Simulation summary

Au2Ni3Sn2 [R-3m] by LDA → electronic density of states near the Fermi level (within about 0.2 eV) 0.452 states/eV per atom
Mg2ZnCd2S2Te3 [Cm] by MACE-MPA-0 (machine-learned potential) → bulk modulus B0 39 GPa
PbSi7C8 [F-43m] by vdW-DF2 → cell volume per atom 12 Å³ per atom
YScSi [I4/mmm] by PBEsol (remark: without LO-TO splitting) → highest optical phonon frequency at Γ 279 cm^-1
Bi3O4Cl [P4/mmm], on the lattice of Bi3O4Br by HSE06 → calculated VBM–CBM gap 2.1 eV; vs measured: unstrained Bi3O4Cl (phase not stated): band gap = 2.8 eV
LaSnN [P4/nmm] by MACE-MPA-0 (machine-learned potential) (remark: without LO-TO splitting) → highest optical phonon frequency at Γ 382 cm^-1
AgBiF4 [I41/amd] by vdW-DF (remark: without LO-TO splitting) → highest optical phonon frequency at Γ 388 cm^-1
Cu3Ni4Ge2 [P-3m1] by MACE-MPA-0 (machine-learned potential) → ΔEf -0.2 eV/atom
BaSrCu3O5 [Amm2] by HSE06 → electronic density of states near the Fermi level (within about 0.2 eV) 0.263 states/eV per atom
TaWV2Ge2 [P4mm] by mBEEF (remark: doubtful: the cell and its end members may not have kept one structure) → excess enthalpy over a mechanical mixture of P4/nmm TaVGe and P4/nmm WVGe 4.737 meV per atom
antifluorite Rb2Te [Fm-3m] by DD-r2SCANH → calculated VBM–CBM gap 3.6 eV; vs measured: Rb2Te (phase not stated): band gap = 3.3 eV
In4P3As [P3m1], +2.4% uniaxial strain along [0001] by PET-MAD-S 1.6 (machine-learned potential) → lowest zone-centre optic mode frequency (negative when imaginary) 42.66 cm^-1
LaHg3Al [I4mm], on the lattice of LaZn3Al by MACE-MPA-0 (machine-learned potential) → lowest zone-centre optic mode frequency (negative when imaginary) 34.98 cm^-1
Ta2Ti5 [I4/mmm] by PET-OMAD-S (machine-learned potential) (remark: without LO-TO splitting) → highest optical phonon frequency at Γ 240 cm^-1
ScGaAl2N4 [Cmmm], -1.5% uniaxial strain along [100] by GLLB-SC → calculated smallest direct gap 4.236 eV
CoPSe [Pmn21] by vdW-DF2 → electronic density of states near the Fermi level (within about 0.2 eV) 0.133 states/eV per atom
Ta4Nb3 [P6/mmm], -1.2% biaxial strain in the (0001) plane by r2SCAN-L → electronic density of states near the Fermi level (within about 0.2 eV) 0.898 states/eV per atom, average in-plane normal stress (+ tensile, − compressive) -3.703 GPa
Sc3CoAu2 [P4/mmm], on the lattice of Sc3CoPd2 by HSE06 → lowest zone-centre optic mode frequency (negative when imaginary) 57.62 cm^-1
BaMg2AgZn [I4mm] by LDA → cell volume per atom 24 Å³ per atom
RbKMg2Sb2 [P4mm] by PET-OMat-S (machine-learned potential) → polycrystalline shear modulus in the Voigt-Reuss-Hill approximation 13.02 GPa, E_Hill 32.16 GPa, elastic modulus C11 48.56 GPa, elastic modulus C12 7.23 GPa, elastic modulus C13 11.74 GPa, elastic modulus C33 27.52 GPa
NaTiFeBiO6 [R3] by OFR2 (remark: doubtful: it includes the strain energy of another functional's geometry) → ΔEf -1.9 eV/atom
Co2P2SeS [P21] by r2SCAN → highest Γ-point phonon frequency of the simulation cell 455.4 cm^-1, excess enthalpy over a mechanical mixture of P213 CoPS and P213 CoPSe 14.70 meV per atom
AcSCl [F-43m], -0.5% biaxial strain in the (111) plane by r2SCAN → cell volume per atom 29 Å³ per atom
CsPbBr3 [Cmcm], +1.2% biaxial strain in the (010) plane by r2SCAN → a-axis lattice constant 4.565 angstrom, b-axis lattice constant 14.53 angstrom, unit-cell parameter c 11.75 angstrom, density ρ 4.942 g/cc, average distance from each atom to its closest neighbor 3.173 angstrom, minimum first-shell distance around Br 3.030 angstrom; vs measured: unstrained CsPbBr3 (orthorhombic, Pnma): density = 4.86 g/cm³
CaLaNi2Si4 [Amm2] by PBEsol → bulk modulus B0 111 GPa
Au3AsTe4 [I-42m], +2.25% biaxial strain in the (001) plane by PBEsol → lowest zone-centre optic mode frequency (negative when imaginary) 25.97 cm^-1
TiNi5 [Cmmm] by r2SCAN+rVV10 → ΔEf -0.3 eV/atom
MoRh2Al [P4/mmm] by r2SCAN → cell volume per atom 14 Å³ per atom
K2HOCl [P21/m] by PBEsol+D3 → ΔEf -1.9 eV/atom
ZrPtGeSi [Pmn21] by HSE12s → calculated VBM–CBM gap 0.0 eV
HfTi3Si2C6 [P3m1], -1.5% biaxial strain in the (0001) plane by r2SCAN (remark: doubtful) → average high-frequency dielectric constant 14.08, orientationally averaged refractive index in the long-wavelength limit 3.752
MnSeF [P3m1] by rVV10 → magnetic moment per atom 1.3 μB/atom